Calculated properties

rev-vdW-DF2 run on CCHCHCHCCC* on Mo(110) finished: d_min(C–Mo), adsorbate C to surface Mo = 2.04 Å, longest C-C bond length in the adsorbate = 1.44 Å
rev-vdW-DF2 run on CH₂N(ads) on the mixed Mo–Si termination of tetragonal MoSi₂(110) finished: d_min(C–Mo), adsorbate C to surface Mo = 2.28 Å, d_min(N–Si), adsorbate N to surface Si = 1.86 Å, d_min(N–Mo), adsorbate N to surface Mo = 2.22 Å, length of the C–H bond in the adsorbed state = 1.09 Å, length of the C–N bond in the adsorbed state = 1.40 Å
rev-vdW-DF2 run on cyclo[CCHCHCHCHCH] adsorbed on Mo/N-terminated β-Mo2N(001) finished: d_min(C–Mo), adsorbate C to surface Mo = 2.16 Å, d_min(H–Mo), adsorbate H to surface Mo = 2.00 Å, longest C-C bond length in the adsorbate = 1.46 Å, length of the C–H bond in the adsorbed state = 1.16 Å